{"compound": "the reaction MoOCl* → MoCl* + O* on Mo(110)", "method": "rev-vdW-DF2", "remark": "this method puts whole depositions too far uphill", "reaction energy for separately adsorbed reactants and products [eV]": -0.01}